Computed values

At the r2SCAN+rVV10 level, the etch step (*O)SiF3 + HCl(g) → *OH + SiClF3(g) (HCl breaking the last Si-O back bond; once the site has reacted with 2 HF) on amorphous SiO2 with a free OH density of 1.4 nm⁻² (at the Si that starts bonded to F at 1.56, F at 1.57, F at 1.58 and O at 1.59 Å, whose 1.59 Å bond breaks, 1.45 nm² cell) (remark: one patch of a glass that a learned potential made; one site of one small amorphous model; the surface is metastable, as it has a lower form; charges from the smooth valence density) shows a partial charge (Bader) on the reacting oxygen at the transition state of -1.55 e, a partial charge (Bader) on the reacting silicon at the transition state of 3.25 e, a partial charge (Bader) on the reacting chlorine at the transition state of -0.68 e and a partial charge (Bader) on the reacting hydrogen at the transition state of 0.64 e.

According to r2SCAN+rVV10, the etch step *TiF2 + HCl(g) → *TiF2-Cl + H (on 1 O) (HCl splitting its H-Cl bond) on fluorinated anatase TiO2(101) with terminal F at 5.2 per nm² and bridging F at 5.2 per nm² (1.16 nm² cell) (remark: charges from the smooth valence density) has a partial charge (Bader) on the reacting oxygen at the transition state of -1.26 e, a partial charge (Bader) on the reacting titanium at the transition state of 2.36 e, a partial charge (Bader) on the reacting chlorine at the transition state of -0.49 e and a partial charge (Bader) on the reacting hydrogen at the transition state of 0.54 e.

At the r2SCAN+rVV10 level, the reaction O-H* + O-SnMe(NMe2)2* → (O)2SnMe(NMe2)* + HNMe2 (later ligand exchange; following O-H* + SnMe(NMe2)3 → O-SnMe(NMe2)2* + HNMe2; the grafted Sn is bonded to one O and one OH of the surface) on hydroxylated rutile-SnO2(110) carrying 4.7 terminal OH nm⁻² and 4.7 bridging OH nm⁻² (1.29 nm² cell) (remark: sensitive to the slab's thickness) shows a Bader net atomic charge on the reacting O atom, transition state of -1.28 e, a Bader net atomic charge on the reacting H atom, transition state of 0.61 e, a Bader net atomic charge on the reacting Sn atom, transition state of 2.12 e and a Bader net atomic charge on the reacting N atom, transition state of -1.19 e.